{"compound": "monoclinic W2GaCuO8", "space_group": "C2/c, monoclinic", "system": "F_O (next to 1 Cu and 2 W), 1 in 32", "method": "hybrid DFT (HSE06)", "remark": "doubtful", "calculated width of the largest electronic gap close to E_F [eV]": 0.980}
{"compound": "SnGe4Si", "space_group": "P1", "system": "neutral Sn-on-Ge antisite (site 3 of 8), 24-atom cell, from the pure elements", "method": "DFT (r2SCAN)", "defect formation enthalpy ΔH_f [eV]": 0.14}
{"compound": "V4Co5Sb5", "space_group": "I-4", "system": "Zr substituting for V, 1 in 8", "method": "DFT (r2SCAN)", "substitution energy [eV]": -0.40}
{"compound": "KNaPdSe2", "space_group": "Cmc21", "system": "(110) surface, 7.1 Å film", "method": "hybrid DFT (HSE06)", "electron affinity (EA) [eV]": 2.92}
{"compound": "MgHg3Zn2S6", "space_group": "Cm", "system": "Al substituting for Zn (site 1 of 2), 1 in 6", "method": "DFT (r2SCAN)", "lattice constant a [Å]": 15.08, "lattice constant b [Å]": 4.000, "c-axis length [Å]": 9.603, "mean dopant–neighbour distance over the 4 closest atoms [Å]": 2.287, "per-atom volume change ΔV/V_0 [%]": 0.829}
{"compound": "inverse Heusler AlFeMn2(110)", "system": "4.0 Å film", "method": "DFT-PBEsol", "remark": "doubtful", "workfunction [eV]": 4.68}
{"compound": "Pd5CuIn2", "space_group": "Pbam", "method": "hybrid DFT (HSE06)", "average DOS within approximately ±0.4 eV of the Fermi level [states/eV per atom]": 0.235}
{"compound": "monoclinic Cd4Se2STe", "space_group": "Cm, monoclinic", "method": "DFT (r2SCAN)", "hole conductivity effective mass (directional harmonic mean) [mₑ]": 0.284, "energy of mixing ΔE_mix (reference states: Cd4Se3Te and Cd4S3Te, both in space group Cm) [meV/atom]": 3.507}
{"compound": "monoclinic Mo8W2Nb", "space_group": "C2/m, monoclinic", "method": "DFT-PBEsol", "average DOS within approximately ±0.4 eV of the Fermi level [states/eV per atom]": 0.562}
{"compound": "cubic FeAlCa6O2", "space_group": "Fm-3m, cubic", "method": "DFT-PBEsol", "formation energy [eV atom⁻¹]": -1.05}
{"compound": "InGa6P3As4", "space_group": "R3m", "system": "neutral As-on-P antisite (site 2 of 3), 42-atom cell", "method": "DFT (r2SCAN)", "avg. 1NN radial relaxation around the defect (+ outward, − inward) [Å]": 0.061, "maximum change in position of a host atom [Å]": 0.068}
{"compound": "tetragonal NpAsTe", "space_group": "P4/nmm, tetragonal", "method": "PBEsol+SOC", "average DOS within approximately ±0.4 eV of the Fermi level [states/eV per atom]": 1.864, "highest spin moment of any atom [Bohr magnetons]": 3.171, "maximum magnitude of the site-projected orbital moment [Bohr magnetons]": 3.374}